First-principles data

Compound	Space group	System	Theory	Remark	Result
a-InGaZnO (In:Ga:Zn = 1:3:2)	-	Ga atom (neighbours O at 1.85, 1.86, 1.88, 1.89 and 2.33 Å; nearest metal Ga at 2.89 Å), sample 8, generated by quenching, no defect introduced	LAK ΔSCF on r2SCAN geometries	not checked against measurements; a learned potential made the glass	Ga 2p core-level binding energy shift relative to the Ga average in the defect-free film -0.06 eV
reaction Ru(acac)2(CO)2(g) + 6 AlH3(N(CH3)3)(g) → RuAl6(s) + 2 CH3CCC(CH3)O(g) + 6 N(CH3)3(g) + 2 CO(g) + 8 H2(g) + 2 H2O(g)	-	acac: acetylacetonate	ωB97M(2) with measured sublimation enthalpies and rev-vdW-DF2's formation energy of the solid	the same calculation in ωB97M-V missed its lab check	change in enthalpy on reaction, ΔH, at 298 K 3.93 eV
β-ZrF4(100) plus one ZrF4 formula unit	-	reaction Zr(THF)* + 4 F* → ZrF4(THF)(g) at the added Zr atom (originally bonded to 6 F), 1.54 nm² supercell	rev-vdW-DF2//r2SCAN+rVV10	not checked against measurements	desorption energy (E_des) of the etch product 1.80 eV
cubic ordered Ga0.25Al0.75P	P-43m	Pd dopant on an Al site, chemically ordered alloy	HSE06	-	ZPL position for electron capture by a center of charge 0 1.24 eV; Franck-Condon shift dFC for capture of an electron by a center of charge 0 0.20 eV; average phonon energy ⟨ħω⟩ for electron trapping at a defect of charge 0 36 meV; lower-bound Huang-Rhys factor for capture of an electron by the defect with charge 0 5.7; classical CC-diagram barrier to nonradiative electron trapping by a defect of charge 0 1.31 eV; peak emission energy Eem for electron capture at charge 0 (if radiative) 1.04 eV